Calculations on an In atom (neighbours O at 2.08, 2.14, 2.26 and 2.31 Å; nearest metal Zn at 3.21 Å; 1.8 Å from the defect) with the most spin in its sphere at an O vacancy (charge +1; the missing O was bonded to 1 In, 1 Ga and 1 Zn; nearest metals In at 1.8 Å, Zn at 2.1 Å, Ga at 2.8 Å, In at 3.0 Å and Ga at 3.3 Å) in a-InGaZnO$_4$ at a low density of 5.24 g/cm³ with r2SCAN meta-GGA (remark: not checked against measurements; a learned potential made the glass; this method's Ga and In couplings were 30 to 70% too small in two measured radicals; the isotropic part lacks core polarization; this form is never the stable one in HSE06) yield a ¹¹⁵In isotropic hyperfine coupling constant of 4880 MHz, a ¹¹⁵In hyperfine coupling tensor principal component (smallest in magnitude) of 4790 MHz, an A$_{mid}$(¹¹⁵In) (hyperfine principal value of intermediate magnitude) of 4791 MHz and a largest-magnitude eigenvalue of the In-115 hyperfine matrix of 5059 MHz.